formula & symmetry & case & functional & remark & result \\
\hline
amorphous In-Zn-O with In:Zn = 1:2 & - & Zn atom (bonded to 4 O; 3.24 Å from the defect) at an O vacancy holding one H (charge -1; as H on metal; the missing O was bonded to 4 Zn; nearest metals Zn at 1.7 Å, Zn at 1.8 Å, Zn at 2.3 Å, Zn at 3.2 Å and Zn at 3.4 Å) & DFT (r2SCAN) & such values missed their lab check; a learned potential made the glass; it may ionize in a larger cell; metals trap two of the electrons, and in HSE06 such forms are almost never as stable as charge +1; includes a lasting rearrangement of the glass & C_Q (e²qQ/h) of ⁶⁷Zn 6.4 MHz; ηQ 0.78 \\
amorphous 1:4:1 indium-gallium-zinc oxide & - & O atom (bonded to 2 Ga and 2 Zn; 2.93 Å from the defect) at interstitial H (charge +1; as a hydroxyl; nearest metals Zn at 2.5 Å, Ga at 2.5 Å, Ga at 2.6 Å, Zn at 2.6 Å and Ga at 2.7 Å) & DFT (r2SCAN) & such values missed their lab check; a learned potential made the glass & oxygen-17 quadrupolar coupling C_Q 3.24 MHz; ηQ 0.73 \\
Ru hopping along the Rh/TiN coincidence interface (Rh(111) ∥ TiN(111), Ti-terminated) & - & matched at 16:13 surface cells, rotated by 13.9°, TiN strained by -0.4% and -0.4% & DFT-PBEsol & the same calculation in r2SCAN missed its lab check; an idealized interface; metastable, as the host can rebuild around the defect; not relaxed in its magnetic state & activation energy in the easiest direction minus the bulk value -0.51 eV; effective boundary activation energy with segregation, Qgb + E_seg, minus the bulk activation energy (lowest-Q direction) -0.44 eV \\
HCOO adsorbed on the Ru(10-15) surface precovered with 5.9 × 10^14 C2H5/cm² & - & 1.35 nm² cell & rev-vdW-DF2 & the layer rearranges into a higher form than its reference, and a lower one may exist; the layer has a lower arrangement that the search missed; the search may have missed a lower arrangement of the layer & net atoms-in-molecules (AIM) charge of the adsorbate -0.65 e; ΔWF on adsorption -0.20 eV; highest harmonic vibrational frequency of the adsorbate 2909 cm-1 \\
cubic Nb & #229 & (110) cleavage through a layer of interstitial H, 3.24 H per nm² or 1 per 4 primitive cells of the plane, neutral cell, cut between atomic planes 2.34 Å apart & r2SCAN+rVV10 on r2SCAN geometries & not checked against measurements & change in the work of rigid separation from the pure host value, per hydrogen atom -0.14 eV; critical stress σc for rigid cleavage, estimated at the r²SCAN peak-stress opening 28.7 GPa; relative change in peak traction compared with the pure crystal, estimated at the r2SCAN peak opening 7.4 % \\
rutile SnO2 & - & palladium-for-tin substitution (Pd_Sn), net spin 0 μB at charge 0 and 1 μB at charge -1 & HISS & such values missed their lab check & reorganisation energy λ for q = 0, starting at the q = -1 equilibrium geometry 1.20 eV; Huang-Rhys parameter for charge state 0, from the relaxed geometry of charge state -1 20; effective harmonic phonon energy of the q = 0 potential energy curve in the 0/-1 configuration coordinate diagram 57 meV; reorganisation energy λ for q = -1, starting at the q = 0 equilibrium geometry 1.23 eV; Huang-Rhys parameter for charge state -1, from the relaxed geometry of charge state 0 22; effective harmonic phonon energy of the q = -1 potential energy curve in the 0/-1 configuration coordinate diagram 50 meV \\
gaseous Co(CO)3(NO) & - & name: tricarbonyl(nitrosyl)cobalt & binary-encounter-Bethe (BEB) theory on G0W0 levels//ωB97X-D3(BJ) & not checked against measurements; spin-contaminated & 10 eV total electron ionisation (EI) cross-section 0.274 Å²; 12 eV total electron ionisation (EI) cross-section 0.829 Å²; 15 eV total electron ionisation (EI) cross-section 1.60 Å²; 20 eV total electron ionisation (EI) cross-section 3.92 Å²; 30 eV total electron ionisation (EI) cross-section 8.59 Å²; 50 eV total electron ionisation (EI) cross-section 13.3 Å² \\
SiO2(101) (α-cristobalite) with 4.9 F nm⁻² & - & ligand transfer F* + SnCl2 → Cl* + SnFCl, which hands Cl to a top Si atom (originally bonded to 3 O and 1 F), 1.63 nm² cell & r2SCAN+rVV10 & not checked against measurements & adsorption energy of the reactant in the initial state, negative when bound -0.55 eV; energy change of reaction, separated reactants to products after desorption 0.78 eV; reaction energy from the separated reactants to the adsorbed products, before desorption 0.22 eV; reaction energy of the product desorption step 0.56 eV \\
(101) face of fluorinated anatase TiO2 (terminal F: 5.2 per nm², bridging F: 5.2 per nm²) after 1.7 O per nm² were each replaced by 2 F atoms & - & 1.16 nm² cell & HSE06//r2SCAN+rVV10 & a rebuilt layer, which a real surface needn't reach & Ev of the slab's upper half relative to E_vac -10.55 eV; local LUMO energy in the slab's upper half (vacuum level as zero) -6.62 eV \\
adlayer of Al(CH3) on Al-terminated D023-ZrAl3(110) & - & 1.47 nm² cell & optB88-vdW//rev-vdW-DF2 & not checked against measurements & mean reaction energy per adsorbate for forming the adlayer from Al(s), CH4(g) and H2(g), at 10.9 nm⁻² 0.43 eV \\
oxygen vacancy in amorphous indium–gallium–zinc oxide (In:Ga:Zn atomic ratio 1:1:2) & - & - & HSE06 (relaxed in HSE06) & a learned potential made the glass; not checked against measurements & std. dev. over samples of the long-range hopping barrier from the deepest site, charge +2 0.16 eV \\
β-Si3N4(0001) slab terminated by 6.0 OH and 6.0 NH per square nanometer of surface & - & C atom (bonded to 2 H, C and Al; C-C 1.54 Å, C-Al 1.97 Å; one of 2 alike) of intact adsorbed AlEt3, coverage 0.67 per nm² & HSE06 ΔSCF on r2SCAN+rVV10 geometries & its lab check passed, but had no case like this; the surface is metastable, as it has a lower form & EB(C 1s) (adsorbate-free surface E_vac = 0, calibrated to one experimental line) 288.21 eV \\
Mo(110) with one threefold-site O atom per two top-layer Mo atoms (2×1 periodicity) & - & Hf atom (in C12H27HfO3; bonded to 3 O, and to 2 O of the surface) of reacted Hf(OtBu)4 (split into C12H27HfO3 (on O) and C4H9O (on Mo)), coverage 0.55 per nm² & RPBE ΔSCF on r2SCAN+rVV10 geometries & its lab check passed, but had no case like this; its calibration, in a metal, may not carry over; other products may be lower; less sure for a transition metal in a compound & Hf 4f7/2 core-level binding energy relative to EF (calibrated against one experimental peak) 15.78 eV \\
HfO2 (polar orthorhombic, Pca2_1) co-doped with Gd on 12.5% and Si on 6.25% of cation sites, with charge-compensating vacancies on 3.12% of the O sublattice & - & stress-free, one quasi-random Hf26Gd4Si2O62 cell, lowest unconstrained path found for polarization reversal in 32 formula units & HSE06 on r2SCAN+rVV10 geometries & the polar phase is strongly distorted; 4f levels left out & calculated VBM–CBM gap (at the transition state) 5.5 eV \\
zinc-blende InP & - & complex of an indium vacancy and a silicon-for-indium substitution (V_In–Si_In), charge -1, spin 1/2, about C1 symmetry, nucleus: In with 4 P at 2.54 to 2.57 Å, 2.55 Å from the atom with the most spin & PBEsol on HSE06 geometries & - & local spin population from Voronoi analysis 0.008 electrons \\
ZrHfO4 & #7 & complex of a tantalum-for-hafnium substitution and an aluminum-for-hafnium substitution (Ta_Hf–Al_Hf), polar orthorhombic phase, Hf and Zr in alternate (001) planes, charge -1, spin 1/2, about C1 symmetry, nucleus: O with 1 Ta at 2.11 Å, 2 Zr at 2.13 to 2.27 Å and 1 Hf at 2.27 Å, 2.11 Å from the atom with the most spin & DD-PBE0 on HSE06 geometries & - & isotropic ¹⁷O hyperfine constant A_iso 1.33 MHz; electron–nuclear dipolar coupling constant T for ¹⁷O (A∥ = A_iso + 2T) -3.43 MHz; ¹⁷O nuclear quadrupole coupling e²Qq/h 0.89 MHz; local spin population from Voronoi analysis 0.041 electrons \\
Si3N4 on the polar faces of Al0.25Ga0.75N & - & Ga atom (bonded to 1 H at 1.90 Å and 4 N at 1.93 to 2.02 Å; bonded to the added H; 3.3 Å into the Al0.25Ga0.75N from the interface at the metal face (0001) of Al0.25Ga0.75N) at interstitial H (charge -1; 2.6 Å into the Al0.25Ga0.75N from the interface at the metal face (0001) of Al0.25Ga0.75N) in a stack & PBEsol ΔSCF on HSE06 geometries & atoms' shifts narrowly missed their lab check; one small model of the interface & EB(Ga 2p, with defect) − EB(Ga 2p, same atom without defect) -0.66 eV; initial-state component of the Ga 2p CLS vs. the same atom in the defect-free cell -0.67 eV; Ga 2p ΔBE, final-state part (with defect minus without, same atom) 0.01 eV \\
In/Lu co-doped rocksalt AlN with 4.17% In and 4.17% Lu on the cation sites & - & stress-free, one quasi-random Al44In2Lu2N48 cell & HSE06 on r2SCAN+rVV10 geometries & the same calculation in r2SCAN+rVV10 missed its lab check & energy relative to the wurtzite phase 350.0 meV per formula unit \\
Si-I & - & complex of substitutional selenium and substitutional nitrogen (Se_Si–N_Si), net spin 0 μB at charge +1 and 1 μB at charge 0 & hybrid DFT (HSE06) & depends on the cell's size & donor level (+/0) above Ev 1.07 eV; donor level (+/0) below Ec 0.08 eV \\
ZnO(10-10) (wurtzite), hydroxylated, with 3.0 terminal OH/nm², 3.0 bridging OH/nm² and 3.0 H2O/nm² & - & C atom (in C9H21O3Ti; bonded to H, O and 2 C; one of 3 alike) of the adsorbed product of the step O-H* + Ti(OiPr)4 → O-Ti(OiPr)3* + iPrOH, coverage 0.75 per nm² & HSE06 ΔSCF on r2SCAN+rVV10 geometries & its lab check passed, but had no case like this; the product may have lower forms & EB(C 1s) (adsorbate-free surface E_vac = 0, calibrated to one experimental line) 291.30 eV \\
amorphous phase of Si4O5N2 & - & reaction Si-N + HCl → Si-Cl + H-N of one molecule with one Si-N bond, mean over 3 typical bonds & r2SCAN+rVV10 & barely checked against measurements; a learned potential made the glass; probably about 0.2 eV too low, to judge by coupled cluster on molecules; many such bonds gave no path; at some sites the attacked bond doesn't fully break; at some sites a higher saddle may lie on the way & ETS (vs. free gas + empty glass) 1.27 eV; barrier to reaction from the molecule's energetically most favourable state beside the bond 1.28 eV \\
bulk Y2O3 & Ia-3 & etch reaction 1/2 Y2O3(s) + 3 HCl(g) + THF(g) → YCl3(THF)(g) + 1.5 H2O(g) & ωB97M-V//r2SCAN+rVV10 & only r2SCAN+rVV10 has a lab check's verdict & overall reaction energy per removed atom -0.29 eV \\
breaking of the silicon-silicon bond in SiH(SiH3)2-SiH3 (a molecular model of silicon) by the HF2⁻ ion in water & - & 6 further explicit waters, etchant at 1 mol/L, associative path & ωB97M-V/SMD//B3LYP-D4 & this method missed its lab check; rough, as its top isn't a saddle & contribution of the gas-phase electronic energy to Δ‡G at T = 25 °C 104.6 kJ/mol; continuum solvation contribution to the Gibbs energy of activation at 25 °C -21.1 kJ/mol; zero-point energy contribution to the Gibbs free energy of activation at 25 °C -5.9 kJ/mol; thermal contribution to the activation enthalpy (excluding zero-point energy) at 25 °C 6.2 kJ/mol; −TΔS contribution to ΔG‡ at 25 °C 40.0 kJ/mol \\
amorphous HfO2 with 6.7 F per nm² & - & surface Hf atom (bonded to 5 O and F, and to F of the adsorbate; 3.1 Å below the adsorbate-free surface's top heavy atom) beside intact adsorbed BF3, coverage 0.84 per nm² & PBEsol ΔSCF on r2SCAN+rVV10 geometries & its lab check passed, but had no case like this; one small patch, and a learned potential made the glass; the surface is metastable, as it has a lower form; its calibration, in a metal, may not carry over; less sure for a transition metal in a compound & EB(Hf 4f7/2) (adsorbate-free surface E_vac = 0, calibrated to one experimental line) 22.39 eV \\
4H-SiC & #186 & complex of a magnesium-for-silicon substitution and a boron-for-carbon substitution (Mg_Si–B_C), on the hexagonal site of Si and the quasi-cubic site of C, net spin 1 μB at charge 0 and 0 μB at charge -1 & HISS & one charge is never the lowest (negative U); such barriers missed their lab check, and real ones can be far lower & Marcus barrier for hole capture in charge state -1 0.10 eV \\
cubic RuSi & #221 & single additional Cr atom, having taken the site of one Si, which it pushed off & DFT (r2SCAN) & - & atomic magnetic moment of chromium 2.78 μB; trace of the relaxation volume tensor 25.6 Å³; nearest Cr–Ru separation 2.60 Å; nearest Cr–Si separation 2.63 Å \\
(CH3)3CNH2(ads) → CH3C(CH2)(CH3)NH2(ads) + H(ads) on acetylacetonate-covered Rh(111) (1.9 ligands/nm²) & - & 1.57 nm² cell, acac: acetylacetonate & optB88-vdW//rev-vdW-DF2 & the same calculation in rev-vdW-DF2 missed its lab check on clean surfaces' barriers; the clean surface's cell may differ in width & transition-state energy relative to that on the clean surface, both referenced to the gas phase 0.05 eV \\
amorphous-phase AlOF & - & ligand transfer F* + SiHCl(CH3)2 → Cl* + SiHF(CH3)2, which hands Cl to a top Al atom (originally bonded to 4 F and 2 O), 1.39 nm² cell & HSE06-D3(BJ)//r2SCAN+rVV10 & r2SCAN+rVV10 missed its lab check on barriers; a more strongly bound state lies off this path; one site of one small amorphous model; the starting site has a lower form & maximum energy climb along the path through desorption, from any state to a later one 1.23 eV \\
zinc-blende GaP & #216 & bismuth-for-gallium substitution (Bi_Ga) & DD-RSH-CAM & - & highest stable charge q 2 e; minimum stable charge q_min 0.00 e \\
amorphous Ga-Zn-O with Ga:Zn = 1:1 & - & O atom (bonded to 3 Ga and 1 Zn; to 3 Ga without the defect; 3.98 Å from the defect) at an O vacancy (charge +2; the missing O was bonded to 4 Zn; nearest metals Zn at 2.3 Å, Zn at 2.5 Å, Zn at 2.7 Å, Zn at 2.7 Å and Ga at 3.3 Å) & DFT (r2SCAN) & not checked against measurements; a learned potential made the glass; without the cell's charged background, about 0.2 eV higher per unit of positive charge; with the core hole its sign may differ & initial-state chemical shift of the O 1s binding energy from its mean in the defect-free film 0.84 eV; O 1s binding energy shift in the initial-state approximation, relative to the same atom without the defect 0.52 eV \\
trigonal Al3Ni2 & #164 & Hf impurity, rich limits set by the pure elements or spontaneous vacancies, ignoring other compounds & optB86b-vdW on r2SCAN geometries & the same calculation in r2SCAN missed its lab check; may not be converged with the cell's size; this route is in doubt & activation energy for Ni-vacancy-mediated diffusion at equilibrium under Ni-rich conditions, referenced to the most stable site 6.46 eV; equilibrium activation energy for diffusion by the Ni vacancy mechanism, relative to its most stable site (Al-rich limit) 2.35 eV \\
amorphous 2:1:3 indium-gallium-zinc oxide & - & In atom (bonded to 6 O; 3.90 Å from the defect) at an O vacancy holding one H (charge -1; as H on metal; the missing O was bonded to 1 Ga and 3 Zn; nearest metals Ga at 1.8 Å, Zn at 1.9 Å, Zn at 2.5 Å, Zn at 2.9 Å and Zn at 3.3 Å) & DFT (r2SCAN) & such values missed their lab check, which had only other elements; a learned potential made the glass; it may ionize in a larger cell; metals trap two of the electrons, and in HSE06 such forms are almost never as stable as charge +1 & ¹¹⁵In nuclear quadrupole coupling constant (C_Q) -349 MHz; ηQ 0.69 \\